We ran B3LYP-D4/C-PCM on the first transition state in the aqueous cleavage of the B-O bond of [B(OH)3-OSiH3]⁻ (a cluster model of borosilicate glass) by HF with H3O⁺ (3 further explicit waters, etchant at 1 mol/L, its parts already together, dissociative path; at this point: B-O breaks) and found that its distance between the central B and the leaving O is 1.874 angstrom and its imaginary frequency magnitude is 202 cm-1. When a neutral Ru atom interacting with a second neutral Ru atom in vacuum (collision treated classically, repulsive wall only, lowest state found, as a function of relative translational energy) is calculated with scalar-relativistic LDA (remark: not checked against measurements), the elastic momentum-transfer cross section Q_m at 100 eV is 4.36 Å², the elastic momentum-transfer cross section Q_m at 300 eV is 2.98 Å², the elastic momentum-transfer cross section Q_m at 1000 eV is 1.78 Å² and the elastic momentum-transfer cross section Q_m at 3000 eV is 0.965 Å². When polar orthorhombic (Pca21) ZrO2 with Si on 6.25% of the cation sites ((111) film at -1% biaxial strain, one quasi-random Zr30Si2O64 cell, uniform polarization reversal with the polar and spacer layers swapping roles) is calculated with r2SCAN+rVV10 (remark: this method missed its lab check; the path passes a structure below both polar states; real films switch at far lower fields), the forward-switching intrinsic E_c, from the steepest gradient of the energy–polarization path is 9.3 MV/cm and the intrinsic E_c from the steepest slope of the path (backward) is 12.9 MV/cm. When the reaction Si-CH3 + H2O → Si-OH + CH4 of one molecule with one Si-CH3 bond in porous organosilica glass (SiCOH) with Me/Si = 2/3 (simulation cell: Si27C18O45H54) (at a typical Si–C linkage of 1.84 Å, target Si bonded to 3 O and 1 C, leaving C to 3 H and 1 Si, with Si–C–X angles of 111°, 111° and 111°) is calculated with rev-vdW-DF2 on r2SCAN+rVV10 geometries (remark: barely checked against measurements; the glass is a bond-switching model; probably about 0.2 eV too low, to judge by coupled cluster on molecules), the transition-state energy relative to the gas-phase molecule and pristine glass is 1.84 eV and the reaction barrier measured from the molecule's most stable state beside the bond is 2.25 eV. We ran vdW-DF2 on SiH3(NEt2) adsorbed on Ru(0001), with a full layer of H in fcc hollows (adsorbed without dissociation, 0.99/nm²) (remark: not checked against measurements) and found that its binding energy to the surface (negative if bound) is 0.63 eV. We ran LAK on r2SCAN geometries on an O atom (bonded to 1 Ga and 2 Zn; 3.06 Å from the defect) at an O vacancy (charge +2; the missing O was bonded to 1 Ga and 3 Zn; nearest metals Zn at 1.8 Å, Ga at 2.0 Å, Zn at 2.8 Å, Zn at 2.8 Å and In at 3.5 Å) in a-InGaZnO4 at a low density of 5.24 g/cm³ (remark: such values missed their lab check; a learned potential made the glass; includes a lasting rearrangement of the glass) and found that its NQCC C_Q for ¹⁷O is 4.52 MHz. When an N atom (bonded to 3 Al of the surface) of adsorbed atomic N on bare Al(111) (coverage 0.91 per nm²) is calculated with r2SCAN on r2SCAN+rVV10 geometries, the net Bader charge of the nitrogen atom in the ground state is -2.29 e, the QTAIM charge of N in the presence of the core hole, including the hole's charge is -1.78 e and the change in adsorbate Bader electron population from the ground state to the core-hole state (overestimates electron transfer) is 0.49. When the reaction H2Se(g) → SeH* + H* (dissociative adsorption) at two neighbouring rebonded atoms at a step's foot (bare Si and bare Si) on stepped silicon (001)-(2×1) surface, rebonded SB edge structure, all other surface sites capped by H (4.73 nm² supercell) is calculated with r2SCAN+rVV10, the d(Se–Si) at the TS (bond formed) is 3.32 angstrom, the d(H–Si) at the TS (bond formed) is 2.33 angstrom, the transition-state interatomic distance of the Se–H bond broken in the reaction is 1.51 angstrom and the lower limit of the transition-state imaginary frequency is 20 cm-1.